Simulation summary

Experimentally, Ag (Fm-3m) has a mean surface energy of 1.1 J/m² (at the melting point). EAM (force field) predicts that 4H-Ag (0001) (P63/mmc, hexagonal) (16.3 Å thick film) has an E_surf of 0.86 J m-2. Measurements on Co (Fm-3m) find a mean surface energy of 1.95 J/m² (solid-vapour, near melting point). MEAM (force field) gives dhcp Co (0001) (6.0 Å thick film) an E_surf of 2.09 J m-2. LDA gives tetragonal ReCsO4 (001) (I41/amd, tetragonal) (11.0 Å thick film) (remark: doubtful: it includes the strain energy of another functional's geometry) an E_surf of 0.19 J m-2. MACE-MPA-0 (machine-learned potential) gives Al2CaSi2 (11-20) (P-3m1, trigonal) (6.2 Å thick film) an E_surf of 0.94 J m-2. CHGNet 0.3.0 (machine-learned potential) gives Cs2Se (001) (Pnma, orthorhombic) (10.7 Å thick film) an E_surf of 0.05 J m-2. Measurements on Si3N4 (phase not stated) find a mean surface energy of 1.8 J/m² (clean powder surface). GGA-PBEsol predicts that the (0001) surface of β-Si3N4 (P63/m) (7.3 Å film) (remark: doubtful: it includes the strain energy of another functional's geometry) has an E_surf of 2.88 J m-2. LAK gives BiSbSeTe2 (010) (Cm, monoclinic) (6.4 Å thick film) (remark: doubtful: it includes the strain energy of another functional's geometry) an E_surf of 0.31 J m-2. rigid-ion Morse (force field) gives Al2GeSiO7 (010) (Cm, monoclinic) (7.8 Å thick film) an E_surf of 2.41 J m-2.